lone Nb in HfO2, 5 nm on 3.5 nm of SiO2 by VASP (PBEsol, Makov-Payne) -> binding energy (BE) 0.000 eV, MW 3.02 V, log10 of the retention time in seconds 6.90, log10 erase time (s) -3.13
Mo5Ti2S13 (R3, no. 146), (0001) facet by RPBE (remark: relaxed again to a c axis 12% longer than its try's) -> adsorption energy of atomic hydrogen at the GGA-RPBE level -0.21 eV, adsorption energy of atomic sulfur at the GGA-RPBE level -1.24 eV, hydrogen adsorption energy minus sulfur adsorption energy calculated with the RPBE functional 1.04 eV
HfN/2.83 nm HfO2/0.5 nm SiO2 (cap plane: 1 Al, O plane: 2 C + 1 N) by PBE -> interfacial separation energy 7.84 J m-2
HfCuGe2 (P4/nmm), (112) surface by learned potential, on a structure that it relaxed and DFT didn't -> ΔE_H* (MLFF energy and relaxation, not DFT-relaxed) -0.55 eV, CH3 adsorption energy from a machine learning potential (structure relaxed with that potential, not DFT) 0.40 eV, MLIP adsorption energy of H relative to that of CH3 (MLIP-relaxed structure, no DFT relaxation) -0.94 eV
ZnK2O2 (Ibam, no. 72), gap: HSE06, wavelength: 589, thickness: 500 by r²SCAN -> calculated Kane parameter Ep for the transition across the lowest direct bandgap 0.97 eV
Pt3ThB (P4mm, no. 99) by r²SCAN+rVV10 -> average volume per atom 16 Å³/atom
niobium diphosphide (C2/m, no. 12), (20-1) facet by r²SCAN -> surface energy γ 1.5 J m-2
half-Heusler BiPtMn by PBE -> average volume per atom 22 Å³/atom
cubic boron arsenide by HSE06+D3 -> ΔEf -0.1 eV atom⁻¹
RhNiY2 (Fm-3m, no. 225), (110) facet, without spin polarization by r²SCAN -> surface energy γ 1.2 J m-2
Ni4SiP (Pmc21, no. 26) by r²SCAN -> average volume per atom 11 Å³/atom
potassium hydrogen difluoride (Pa-3, no. 205) by r²SCAN -> ε∞ 1.75
Ca electrode on GaAs(110) with a spacer of BeTe 2 planes thick by our DFT code (LDA) -> energy barrier for electrons 0.518 eV, log₁₀(midgap DOS) 14.01 per eV and cm², interfacial separation energy 1.44 J m-2
Ti2Ta4Al2C5 (R-3m) by r²SCAN -> net magnetization 0.0 μ_B/atom
Lu3Ir (Pnma), (010) surface by r²SCAN -> surface energy γ 1.2 J m-2
GaLaSi (I41md, no. 109), pair: Ga Si by a learned potential -> energy cost of the most favorable two-atom site exchange from a machine learning interatomic potential, in cells relaxed by that potential and not by DFT 0.03 eV, MLIP energy of the most stable alternative ordering relative to the crystal (smallest cells, or any cell if clearly below the crystal, relaxed with the MLIP but not DFT) 0.0 meV per atom